DFT results

[r²SCAN ΔSCF on HSE06 geometries] m-phase HfO2(001) on an amorphous SiO2 layer, Hf atom (bonded to 6 O at 2.05 to 2.32 Å and 1 Si at 2.82 Å; 1.9 Å from the defect's centre; 1.0 Å into the monoclinic HfO2 from the interface) at an O vacancy (charge 0; 0.6 Å into the amorphous SiO2 from the interface) in a stack (remark: atoms' shifts narrowly missed their lab check; one small model of the interface; the frozen core made Hf's shifts 21% too large in test molecules): core-level Hf 4f binding-energy shift (relative to the mean line inside the monoclinic HfO2 without the defect) = 0.27 eV
[HSE06 ΔSCF on HSE06+D3(BJ) geometries] amorphous HfO2 on monolayer WS2, Hf atom (bonded to 1 F at 1.91 Å and 6 O at 2.00 to 2.70 Å; bonded to the added F; 3.2 Å into the amorphous HfO2 from the interface) at an O dangling bond (backed by one Hf) with F in place of the O (charge 0; 1.5 Å into the amorphous HfO2 from the interface) in a stack (remark: atoms' shifts narrowly missed their lab check; one small model of the interface; the frozen core made Hf's shifts 21% too large in test molecules): core-level Hf 4f binding-energy shift (relative to the mean line inside the amorphous HfO2 without the defect) = 0.33 eV
[r²SCAN ΔSCF] monoclinic HfO2 (space group P21/c), In on Hf's site next to S on O's site, charge -1, on the O site with 3 Hf at 2.04 to 2.14 Å, atom: Hf with 6 O at 2.04 to 2.27 Å and 1 S at 2.53 Å, 2.5 Å from the defect (remark: such values missed their lab check, which had only other elements; the frozen core may make Hf's shifts 10 to 20% too large): core-level Hf 4f binding-energy shift (relative to the perfect crystal) = -0.34 eV, initial-state part of the Hf 4f shift (relative to the perfect crystal) = -0.19 eV, final-state (screening) part of the Hf 4f shift (relative to the perfect crystal) = -0.15 eV